{"compound": "rhombohedral perovskite LaNiO3", "system": "[1-100] axis strained uniaxially by -1.2%", "method": "optB88-vdW", "remark": "doubtful: the differences between the cells may be largely numerical noise or rounding", "near-Fermi-level density of states (DOS, window half-width ≈ 0.2 eV) [states/eV per atom]": 0.320}